First-principles data

Within DFT-PBEsol, ThRhP (space group I41md) is found to have a logarithmic mean energy of the phonons that couple of 10.4 meV, a London penetration depth without defects of 85 nm, a coherence length without defects of 53 nm, a spread of the superconducting gap over the Fermi surface of 62 % and a product of λ and the phonons' mean square energy of 167 meV².
Within DFT-PBEsol, tetragonal LaPd2B2C (space group No. 139) is found to have a logarithmic mean energy of the phonons that couple of 20.9 meV, a London penetration depth without defects of 49 nm, a coherence length without defects of 611 nm, a spread of the superconducting gap over the Fermi surface of 91 % and a product of λ and the phonons' mean square energy of 547 meV².
Within DFT (r2SCAN), hexagonal Ti2CuN (space group No. 194) is found to have a logarithmic mean energy of the phonons that couple of 15.1 meV, a London penetration depth without defects in r2SCAN of 72 nm, a coherence length without defects in r2SCAN of 2577 nm and a product of λ and the phonons' mean square energy in r2SCAN of 325 meV².
Within DFT-PBEsol, MgZn2-type Na2Ba is found to have a logarithmic mean energy of the phonons that couple of 7.0 meV and a product of λ and the phonons' mean square energy of 13 meV².
Li2CuGe (space group F-43m) was studied in DFT-PBEsol, where its logarithmic mean energy of the phonons that couple equals 19.5 meV and its product of λ and the phonons' mean square energy equals 232 meV².
cubic CaTl3 (space group No. 221) was studied in DFT-PBEsol, where its logarithmic mean energy of the phonons that couple equals 6.2 meV, its London penetration depth without defects equals 35 nm, its coherence length without defects equals 439 nm, its spread of the superconducting gap over the Fermi surface equals 15 % and its product of λ and the phonons' mean square energy equals 46 meV².
Within DFT-PBEsol, rhombohedral CaScAl4 (space group No. 166) is found to have a logarithmic mean energy of the phonons that couple of 23.6 meV and a product of λ and the phonons' mean square energy of 217 meV².